## amorphous TiO₂–Bi₂O₃ (76.5 mol% TiO₂, 23.5 mol% Bi₂O₃)
r2SCAN+rVV10 results
remark: a learned potential made the glass; this method failed its lab check; its conductivities tend to be low
thermal conductivity (Allen-Feldman, 600 K): 0.959 W m⁻¹ K⁻¹

## amorphous B₅₅H₁₇Si₂₈ (1.849 g/cc)
r2SCAN+rVV10 results
remark: a learned potential made the glass; this method failed its lab check; its conductivities tend to be low
thermal conductivity (Allen-Feldman, 100 K): 0.275 W m⁻¹ K⁻¹
thermal conductivity (Allen-Feldman, 150 K): 0.380 W m⁻¹ K⁻¹
thermal conductivity (Allen-Feldman, 200 K): 0.447 W m⁻¹ K⁻¹
thermal conductivity (Allen-Feldman, 250 K): 0.490 W m⁻¹ K⁻¹
thermal conductivity (Allen-Feldman, 400 K): 0.554 W m⁻¹ K⁻¹
thermal conductivity (Allen-Feldman, 500 K): 0.573 W m⁻¹ K⁻¹

## amorphous Si95Mg5 oxynitride with 16% N
r2SCAN+rVV10 results
remark: a learned potential made the glass; the cells have voids; this method failed its lab check; its conductivities tend to be low
thermal conductivity (Allen-Feldman, 600 K): 1.18 W m⁻¹ K⁻¹

## amorphous Ga26Ge25Se49
r2SCAN+rVV10 results
remark: a learned potential made the glass; this method failed its lab check; its conductivities tend to be low
thermal conductivity (Allen-Feldman, 100 K): 0.207 W m⁻¹ K⁻¹
thermal conductivity (Allen-Feldman, 150 K): 0.227 W m⁻¹ K⁻¹
thermal conductivity (Allen-Feldman, 200 K): 0.235 W m⁻¹ K⁻¹
thermal conductivity (Allen-Feldman, 250 K): 0.240 W m⁻¹ K⁻¹
thermal conductivity (Allen-Feldman, 400 K): 0.245 W m⁻¹ K⁻¹
thermal conductivity (Allen-Feldman, 500 K): 0.246 W m⁻¹ K⁻¹

## amorphous TiO₂–Nb₂O₅ (81 mol% TiO₂, 19 mol% Nb₂O₅)
r2SCAN+rVV10 results
remark: a learned potential made the glass; this method failed its lab check; its conductivities tend to be low
thermal conductivity (Allen-Feldman, 100 K): 0.475 W m⁻¹ K⁻¹
thermal conductivity (Allen-Feldman, 150 K): 0.685 W m⁻¹ K⁻¹
thermal conductivity (Allen-Feldman, 200 K): 0.835 W m⁻¹ K⁻¹
thermal conductivity (Allen-Feldman, 250 K): 0.943 W m⁻¹ K⁻¹
thermal conductivity (Allen-Feldman, 400 K): 1.12 W m⁻¹ K⁻¹
thermal conductivity (Allen-Feldman, 500 K): 1.18 W m⁻¹ K⁻¹

## amorphous Sn76Zn13Ge11 oxide
r2SCAN+rVV10 results
remark: a learned potential made the glass; this method failed its lab check; its conductivities tend to be low
thermal conductivity (Allen-Feldman, 100 K): 0.430 W m⁻¹ K⁻¹
thermal conductivity (Allen-Feldman, 150 K): 0.575 W m⁻¹ K⁻¹
thermal conductivity (Allen-Feldman, 200 K): 0.675 W m⁻¹ K⁻¹
thermal conductivity (Allen-Feldman, 250 K): 0.746 W m⁻¹ K⁻¹
thermal conductivity (Allen-Feldman, 400 K): 0.857 W m⁻¹ K⁻¹
thermal conductivity (Allen-Feldman, 500 K): 0.891 W m⁻¹ K⁻¹

## amorphous ZnO–In₂O₃–SnO₂ (55.8 mol% ZnO, 21.2 mol% In₂O₃, 23 mol% SnO₂)
r2SCAN+rVV10 results
remark: a learned potential made the glass; this method failed its lab check; its conductivities tend to be low
thermal conductivity (Allen-Feldman, 600 K): 0.882 W m⁻¹ K⁻¹

## amorphous SnO₂–SiO₂–In₂O₃ (60.2 mol% SnO₂, 32.3 mol% SiO₂, 7.5 mol% In₂O₃)
r2SCAN+rVV10 results
remark: a learned potential made the glass; this method failed its lab check; its conductivities tend to be low
thermal conductivity (Allen-Feldman, 600 K): 0.734 W m⁻¹ K⁻¹

## amorphous In₁₂Ge₃₈Te₅₀ (at.%)
r2SCAN+rVV10 results
remark: a learned potential made the glass; this method failed its lab check; its conductivities tend to be low
thermal conductivity (Allen-Feldman, 100 K): 0.152 W m⁻¹ K⁻¹
thermal conductivity (Allen-Feldman, 150 K): 0.159 W m⁻¹ K⁻¹
thermal conductivity (Allen-Feldman, 200 K): 0.162 W m⁻¹ K⁻¹
thermal conductivity (Allen-Feldman, 250 K): 0.163 W m⁻¹ K⁻¹
thermal conductivity (Allen-Feldman, 400 K): 0.165 W m⁻¹ K⁻¹
thermal conductivity (Allen-Feldman, 500 K): 0.165 W m⁻¹ K⁻¹

## amorphous Ge₇Sb₁₂Se₈₁ (at.%)
r2SCAN+rVV10 results
remark: a learned potential made the glass; this method failed its lab check; its conductivities tend to be low
thermal conductivity (Allen-Feldman, 100 K): 0.123 W m⁻¹ K⁻¹
thermal conductivity (Allen-Feldman, 150 K): 0.129 W m⁻¹ K⁻¹
thermal conductivity (Allen-Feldman, 200 K): 0.131 W m⁻¹ K⁻¹
thermal conductivity (Allen-Feldman, 250 K): 0.132 W m⁻¹ K⁻¹
thermal conductivity (Allen-Feldman, 400 K): 0.133 W m⁻¹ K⁻¹
thermal conductivity (Allen-Feldman, 500 K): 0.134 W m⁻¹ K⁻¹

## amorphous P15Ge5Te45Se35
r2SCAN+rVV10 results
remark: a learned potential made the glass; this method failed its lab check; its conductivities tend to be low
thermal conductivity (Allen-Feldman, 100 K): 0.127 W m⁻¹ K⁻¹
thermal conductivity (Allen-Feldman, 150 K): 0.132 W m⁻¹ K⁻¹
thermal conductivity (Allen-Feldman, 200 K): 0.133 W m⁻¹ K⁻¹
thermal conductivity (Allen-Feldman, 250 K): 0.134 W m⁻¹ K⁻¹
thermal conductivity (Allen-Feldman, 400 K): 0.135 W m⁻¹ K⁻¹
thermal conductivity (Allen-Feldman, 500 K): 0.136 W m⁻¹ K⁻¹

## amorphous Ge₄₁Te₅₉ (at.%)
r2SCAN+rVV10 results
remark: a learned potential made the glass; this method failed its lab check; its conductivities tend to be low
thermal conductivity (Allen-Feldman, 600 K): 0.161 W m⁻¹ K⁻¹

## amorphous SiO₂–CaO (72 mol% SiO₂, 28 mol% CaO)
r2SCAN+rVV10 results
remark: a learned potential made the glass; this method failed its lab check; its conductivities tend to be low
thermal conductivity (Allen-Feldman, 100 K): 0.434 W m⁻¹ K⁻¹
thermal conductivity (Allen-Feldman, 150 K): 0.588 W m⁻¹ K⁻¹
thermal conductivity (Allen-Feldman, 200 K): 0.691 W m⁻¹ K⁻¹
thermal conductivity (Allen-Feldman, 250 K): 0.763 W m⁻¹ K⁻¹
thermal conductivity (Allen-Feldman, 400 K): 0.892 W m⁻¹ K⁻¹
thermal conductivity (Allen-Feldman, 500 K): 0.938 W m⁻¹ K⁻¹

## amorphous HfO₂–La₂O₃ (67.5 mol% HfO₂, 32.5 mol% La₂O₃)
r2SCAN+rVV10 results
remark: a learned potential made the glass; this method failed its lab check; its conductivities tend to be low
thermal conductivity (Allen-Feldman, 600 K): 0.864 W m⁻¹ K⁻¹

## amorphous As50Sb17Te33
r2SCAN+rVV10 results
remark: a learned potential made the glass; this method failed its lab check; its conductivities tend to be low
thermal conductivity (Allen-Feldman, 100 K): 0.139 W m⁻¹ K⁻¹
thermal conductivity (Allen-Feldman, 150 K): 0.145 W m⁻¹ K⁻¹
thermal conductivity (Allen-Feldman, 200 K): 0.147 W m⁻¹ K⁻¹
thermal conductivity (Allen-Feldman, 250 K): 0.148 W m⁻¹ K⁻¹
thermal conductivity (Allen-Feldman, 400 K): 0.150 W m⁻¹ K⁻¹
thermal conductivity (Allen-Feldman, 500 K): 0.150 W m⁻¹ K⁻¹

## amorphous C₀.₈H₀.₂ (2.310 g/cc)
r2SCAN+rVV10 results
remark: a learned potential made the glass; this method failed its lab check; its conductivities tend to be low
thermal conductivity (Allen-Feldman, 600 K): 2.30 W m⁻¹ K⁻¹

## amorphous Si₅₀Te₃₀As₂₀
r2SCAN+rVV10 results
remark: a learned potential made the glass; this method failed its lab check; its conductivities tend to be low
thermal conductivity (Allen-Feldman, 600 K): 0.174 W m⁻¹ K⁻¹

## amorphous Te₅₀S₃₀Si₂₀
r2SCAN+rVV10 results
remark: a learned potential made the glass; this method failed its lab check; its conductivities tend to be low
thermal conductivity (Allen-Feldman, 600 K): 0.130 W m⁻¹ K⁻¹

## amorphous ZnO–GeO₂–Ga₂O₃ (53.9 mol% ZnO, 33.7 mol% GeO₂, 12.4 mol% Ga₂O₃)
r2SCAN+rVV10 results
remark: a learned potential made the glass; this method failed its lab check; its conductivities tend to be low
thermal conductivity (Allen-Feldman, 100 K): 0.431 W m⁻¹ K⁻¹
thermal conductivity (Allen-Feldman, 150 K): 0.552 W m⁻¹ K⁻¹
thermal conductivity (Allen-Feldman, 200 K): 0.630 W m⁻¹ K⁻¹
thermal conductivity (Allen-Feldman, 250 K): 0.683 W m⁻¹ K⁻¹
thermal conductivity (Allen-Feldman, 400 K): 0.766 W m⁻¹ K⁻¹
thermal conductivity (Allen-Feldman, 500 K): 0.792 W m⁻¹ K⁻¹

## amorphous Ge44Se44Te12
r2SCAN+rVV10 results
remark: a learned potential made the glass; this method failed its lab check; its conductivities tend to be low
thermal conductivity (Allen-Feldman, 100 K): 0.156 W m⁻¹ K⁻¹
thermal conductivity (Allen-Feldman, 150 K): 0.166 W m⁻¹ K⁻¹
thermal conductivity (Allen-Feldman, 200 K): 0.170 W m⁻¹ K⁻¹
thermal conductivity (Allen-Feldman, 250 K): 0.173 W m⁻¹ K⁻¹
thermal conductivity (Allen-Feldman, 400 K): 0.175 W m⁻¹ K⁻¹
thermal conductivity (Allen-Feldman, 500 K): 0.176 W m⁻¹ K⁻¹

## amorphous SnO₂–In₂O₃–SiO₂ (85.1 mol% SnO₂, 6.4 mol% In₂O₃, 8.5 mol% SiO₂)
r2SCAN+rVV10 results
remark: a learned potential made the glass; this method failed its lab check; its conductivities tend to be low
thermal conductivity (Allen-Feldman, 100 K): 0.417 W m⁻¹ K⁻¹
thermal conductivity (Allen-Feldman, 150 K): 0.555 W m⁻¹ K⁻¹
thermal conductivity (Allen-Feldman, 200 K): 0.650 W m⁻¹ K⁻¹
thermal conductivity (Allen-Feldman, 250 K): 0.717 W m⁻¹ K⁻¹
thermal conductivity (Allen-Feldman, 400 K): 0.822 W m⁻¹ K⁻¹
thermal conductivity (Allen-Feldman, 500 K): 0.854 W m⁻¹ K⁻¹

## amorphous Hf73Ti27 oxide
r2SCAN+rVV10 results
remark: a learned potential made the glass; this method failed its lab check; its conductivities tend to be low
thermal conductivity (Allen-Feldman, 600 K): 1.07 W m⁻¹ K⁻¹

## amorphous Ge₂₄As₃₀Te₄₆ (at.%)
r2SCAN+rVV10 results
remark: a learned potential made the glass; this method failed its lab check; its conductivities tend to be low
thermal conductivity (Allen-Feldman, 100 K): 0.123 W m⁻¹ K⁻¹
thermal conductivity (Allen-Feldman, 150 K): 0.128 W m⁻¹ K⁻¹
thermal conductivity (Allen-Feldman, 200 K): 0.130 W m⁻¹ K⁻¹
thermal conductivity (Allen-Feldman, 250 K): 0.131 W m⁻¹ K⁻¹
thermal conductivity (Allen-Feldman, 400 K): 0.133 W m⁻¹ K⁻¹
thermal conductivity (Allen-Feldman, 500 K): 0.133 W m⁻¹ K⁻¹

## amorphous Ti42Bi33Nb25 oxide
r2SCAN+rVV10 results
remark: a learned potential made the glass; this method failed its lab check; its conductivities tend to be low
thermal conductivity (Allen-Feldman, 600 K): 0.931 W m⁻¹ K⁻¹

## amorphous ZnO–GeO₂–WO₃–Ga₂O₃ (40.4 mol% ZnO, 31.9 mol% GeO₂, 21.3 mol% WO₃, 6.4 mol% Ga₂O₃)
r2SCAN+rVV10 results
remark: a learned potential made the glass; this method failed its lab check; its conductivities tend to be low
thermal conductivity (Allen-Feldman, 600 K): 0.683 W m⁻¹ K⁻¹

## amorphous Ga₂O₃–In₂O₃–ZnO–SiO₂ (49.2 mol% Ga₂O₃, 12.1 mol% In₂O₃, 21 mol% ZnO, 17.7 mol% SiO₂)
r2SCAN+rVV10 results
remark: a learned potential made the glass; this method failed its lab check; its conductivities tend to be low
thermal conductivity (Allen-Feldman, 100 K): 0.438 W m⁻¹ K⁻¹
thermal conductivity (Allen-Feldman, 150 K): 0.571 W m⁻¹ K⁻¹
thermal conductivity (Allen-Feldman, 200 K): 0.657 W m⁻¹ K⁻¹
thermal conductivity (Allen-Feldman, 250 K): 0.715 W m⁻¹ K⁻¹
thermal conductivity (Allen-Feldman, 400 K): 0.807 W m⁻¹ K⁻¹
thermal conductivity (Allen-Feldman, 500 K): 0.836 W m⁻¹ K⁻¹

## amorphous In₂O₃-Ga₂O₃-ZnO (molar ratio 71.7:17:11.3)
r2SCAN+rVV10 results
remark: a learned potential made the glass; this method failed its lab check; its conductivities tend to be low
thermal conductivity (Allen-Feldman, 600 K): 0.866 W m⁻¹ K⁻¹

## amorphous Ge₃₂Sb₃₃S₃₅ (at.%)
r2SCAN+rVV10 results
remark: a learned potential made the glass; this method failed its lab check; its conductivities tend to be low
thermal conductivity (Allen-Feldman, 600 K): 0.178 W m⁻¹ K⁻¹

## amorphous Ge₄₇Sb₁₉Se₃₄ (at.%)
r2SCAN+rVV10 results
remark: a learned potential made the glass; this method failed its lab check; its conductivities tend to be low
thermal conductivity (Allen-Feldman, 100 K): 0.171 W m⁻¹ K⁻¹
thermal conductivity (Allen-Feldman, 150 K): 0.183 W m⁻¹ K⁻¹
thermal conductivity (Allen-Feldman, 200 K): 0.188 W m⁻¹ K⁻¹
thermal conductivity (Allen-Feldman, 250 K): 0.190 W m⁻¹ K⁻¹
thermal conductivity (Allen-Feldman, 400 K): 0.193 W m⁻¹ K⁻¹
thermal conductivity (Allen-Feldman, 500 K): 0.193 W m⁻¹ K⁻¹

## amorphous Bi₂O₃–Nb₂O₅–TiO₂ (60.7 mol% Bi₂O₃, 17.9 mol% Nb₂O₅, 21.4 mol% TiO₂)
r2SCAN+rVV10 results
remark: a learned potential made the glass; this method failed its lab check; its conductivities tend to be low
thermal conductivity (Allen-Feldman, 100 K): 0.304 W m⁻¹ K⁻¹
thermal conductivity (Allen-Feldman, 150 K): 0.407 W m⁻¹ K⁻¹
thermal conductivity (Allen-Feldman, 200 K): 0.483 W m⁻¹ K⁻¹
thermal conductivity (Allen-Feldman, 250 K): 0.537 W m⁻¹ K⁻¹
thermal conductivity (Allen-Feldman, 400 K): 0.623 W m⁻¹ K⁻¹
thermal conductivity (Allen-Feldman, 500 K): 0.649 W m⁻¹ K⁻¹

## amorphous Ge₃₄Sb₃₆Te₃₀ (at.%)
r2SCAN+rVV10 results
remark: a learned potential made the glass; this method failed its lab check; its conductivities tend to be low
thermal conductivity (Allen-Feldman, 100 K): 0.156 W m⁻¹ K⁻¹
thermal conductivity (Allen-Feldman, 150 K): 0.163 W m⁻¹ K⁻¹
thermal conductivity (Allen-Feldman, 200 K): 0.165 W m⁻¹ K⁻¹
thermal conductivity (Allen-Feldman, 250 K): 0.166 W m⁻¹ K⁻¹
thermal conductivity (Allen-Feldman, 400 K): 0.168 W m⁻¹ K⁻¹
thermal conductivity (Allen-Feldman, 500 K): 0.168 W m⁻¹ K⁻¹

## amorphous Hf70Ba18Ti12 oxide
r2SCAN+rVV10 results
remark: a learned potential made the glass; this method failed its lab check; its conductivities tend to be low
thermal conductivity (Allen-Feldman, 600 K): 0.797 W m⁻¹ K⁻¹